Task: estimate the rev-vdW-DF2 result for the band of the C-C stretch of CH bonded to two C (mixed with the bend of CH bonded to two C; 2 modes per cell) at the reacting site after the step Si-H* + Ir(acac)3 → Si-Ir(acac)2* + Hacac on Si(100)-(2×1):H with one H bonded to each Si of every dimer (in-plane cell area of 1.2 nm²) (remark: the product may have lower forms).
Answer: harmonic freq. (intensity-weighted avg.) 1506 cm⁻¹

Q: What does r²SCAN+rVV10 give for the band of the rock of CH3 bonded to Si (the highest in wavenumber of 3 such; 2 modes per cell) at the reacting site after the step O-H* + SiMe3(OMe) → O-SiMe2(OMe)* + CH4 on amorphous SiO2 surface model (OH coverage = 4.1 nm⁻²) (in-plane cell area of 1.5 nm²) (remark: such values missed their lab check in r2SCAN+rVV10; one small patch, and a learned potential made the glass; the product may have lower forms)?
A: The harmonic freq. (intensity-weighted avg.) is 858 cm⁻¹ and the harmonic wavenumber after deuteration (H → D) is 771 cm⁻¹.

Task: estimate the rev-vdW-DF2 result for the band of the umbrella of CH3 bonded to N (mixed with the antisymmetric deformation of CH3 bonded to N; 2 modes per cell) at the reacting site before the step NMe2* → NMe* + CH3* (earlier: NMe2 is adsorbed alone) on pristine Ru(0001) (in-plane cell area of 1.0 nm²) (remark: such values missed their lab check in r2SCAN+rVV10).
Answer: harmonic freq. (intensity-weighted avg.) 1406 cm⁻¹

Task: estimate the PBEsol at r²SCAN's lattice result for a vacancy on the In sublattice next to H in an interstitial position in CuAu-I ordered InGaAs2 (In and Ga in alternate (001) planes (the real alloy is mostly random), charge -2, Cs symmetry, local vibrational mode: the highest of 3, mainly a stretch of As-H).
Answer: ω_harm (64-site cell, 1 k-point) 2020 cm⁻¹

Task: estimate the PBEsol at r²SCAN's lattice result for interstitial O next to interstitial O in HfO2 (Pca21) (charge 0, at a 3-fold site of O, C1 symmetry, local vibrational mode: the highest of 2, mainly a stretch of O-O) (remark: its lab check passed, but had no case like this).
Answer: ν_harm 909 cm⁻¹

Q: What does DFT-r2SCAN give for substitutional S on the As site next to substitutional Si on the Ga site in cubic GaAs (charge 0, C3v symmetry, local vibrational mode: the highest of 3, shared by the defect's S and Si, 2-fold degenerate)?
A: The ν_harm is 330 cm⁻¹, the ω_harm (64-site cell, 1 k-point) is 343 cm⁻¹, the harmonic frequency with ³⁴S substituted for the defect's ³²S is 326 cm⁻¹ and the harmonic vibrational frequency with silicon-30 substituted for the defect's silicon-28 atom is 329 cm⁻¹.

Q: What does PBEsol at r²SCAN's lattice give for substitutional Al on the La site next to a vacancy on the La sublattice in hexagonal La2O3 (charge -3, C1 but nearly Cs symmetry, local vibrational mode: the 2nd highest of 4) (remark: its lab check passed, but had no case like this)?
A: The ν_harm is 637 cm⁻¹.

Task: estimate the r²SCAN+rVV10 result for the band of the antisymmetric N-H stretch of NH2 bonded to Hf (one mode per cell) at the reacting site before the step N-Hf(NH2)(NEtMe)2* + NH3 → N-Hf(NH2)2(NEtMe)* + HNEtMe (earlier: Hf(NEtMe)4 binds at N-H and loses NEtMe as HNEtMe, then NH3 replaces the grafted group's NEtMe with NH2, releasing HNEtMe) on β-Si3N4(0001) (NH2: 6.0 nm⁻², NH: 6.0 nm⁻²) (in-plane cell area of 1.5 nm²) (remark: such values missed their lab check in r2SCAN+rVV10).
Answer: ν̃_harm 3560 cm⁻¹, band position with Morse anharmonic correction 3400 cm⁻¹ and harmonic wavenumber after deuteration (H → D) 2621 cm⁻¹

Task: estimate the rev-vdW-DF2 result for the band of the antisymmetric Si-F stretch of F bonded to Si (the lower in wavenumber of 2 such; one mode per cell) at the reacting site before the step F* + SiF3* → SiF4 (earlier: SiF4 dissociates at its bond to F) on pristine Ir(111) (in-plane cell area of 1.0 nm²) (remark: such values missed their lab check in r2SCAN+rVV10).
Answer: ν̃_harm 854 cm⁻¹

Q: What does DFT-PBEsol give for the band of the C-H stretch of CH3 bonded to N (the 5th highest in wavenumber of 6 such; one mode per cell) at the reacting site after the step Hf(NMe2)4 → Hf(NMe2)3* + NMe2* on bare (10-10) facet of AlN (in-plane cell area of 0.9 nm²) (remark: the product may have lower forms)?
A: The ν̃_harm is 2833 cm⁻¹.

Q: What does RPBE at r²SCAN's lattice give for substitutional Ga on the In site next to an O self-interstitial in bixbyite In2O3 (charge +1, C1 symmetry, local vibrational mode: the only one, mainly a stretch of O-O) (remark: its lab check passed, but had no case like this)?
A: The ν_harm is 982 cm⁻¹.

Q: What does DFT-r2SCAN give for substitutional Na on the Zn site next to substitutional S on the O site in zincite (ZnO) (charge +3, C1 but nearly Cs symmetry, local vibrational mode: the 4th highest of 6 found about its light atoms, mostly of atoms other than the defect's S, in a phonon gap) (remark: its lab check passed, but had no case like this; further local modes may be missing)?
A: The ν_harm is 326 cm⁻¹ and the vibrational frequency in the harmonic approximation with one nearby O labelled as ¹⁸O rather than ¹⁶O is 317 cm⁻¹.

Q: What does rev-vdW-DF2 give for the band of the rock of CH3 bonded to N (the 3rd highest in wavenumber of 3 such; one mode per cell) at the reacting site after the step Hf(NMe2)4 → Hf(NMe2)3* + NMe2* on bare (10-10) facet of GaN (in-plane cell area of 1.0 nm²) (remark: the product may have lower forms)?
A: The ν̃_harm is 1042 cm⁻¹.

Task: estimate the r²SCAN+rVV10 result for the band of the O-H stretch of OH bonded to Ga and In (one mode per cell) at the reacting site before the step O-H* + O-AlMe2* → (O)2AlMe* + CH4 (earlier: AlMe3 monomer binds at O-H and loses Me as CH4) on amorphous InGaZnO4 surface model (OH coverage = 6.9 nm⁻²) (in-plane cell area of 1.2 nm²) (remark: such values missed their lab check in r2SCAN+rVV10; one small patch, and a learned potential made the glass; noisy force constants).
Answer: ν̃_harm 3808 cm⁻¹, band position with Morse anharmonic correction 3621 cm⁻¹ and harmonic wavenumber after deuteration (H → D) 2772 cm⁻¹

Q: What does PBEsol at r²SCAN's lattice give for substitutional Ga on the Zr site next to substitutional N on the O site in baddeleyite (ZrO2) (charge +4, at a 3-fold site of O, C1 symmetry, local vibrational mode: the highest of 3, mainly a stretch of O-N) (remark: its lab check passed, but had no case like this; the structure may be metastable in r2SCAN)?
A: The ν_harm is 1420 cm⁻¹.

Task: estimate the DFT-r2SCAN result for interstitial Si in 3C-SiC (F-43m) (3C polytype, charge 0, C2v symmetry, local vibrational mode: the 4th highest of 4, mostly of atoms other than the defect's Si, in a phonon gap) (remark: its lab check passed, but had no case like this).
Answer: ν_harm 679 cm⁻¹

Task: estimate the DFT-PBEsol result for N on Ge's site next to N on Ge's site in diamond-cubic Ge (Fd-3m) (at the measured lattice, charge 0, D3d symmetry, local vibrational mode: the 3rd highest of 3) (remark: the cell may be too small).
Answer: ω_harm (64-site cell, 1 k-point) 298 cm⁻¹